First-principles data

formula; case; theory; remark; result
Ru at the Ir Σ3 (112)[1-10] symmetric tilt GB (fcc); Ir substitutional site, 1.4 Å off the boundary plane, 1 solute/0.72 nm²; r²SCAN; this method missed its lab check; segregation energy from a substitutional site in bulk Ir (negative if bound) 0.08 eV
S at the Ir(111)/N-terminated wurtzite AlN(000-1) coincidence interface; 1 solute per 0.77 nm², 4:3 surface unit cell match, twist angle 30°, AlN strain 1% and 1%; r²SCAN; "not checked against measurements; an idealized interface, with no sites tried inside the AlN"; segregation energy from a substitutional site in bulk Ir (negative if bound) (most stable site) -2.43 eV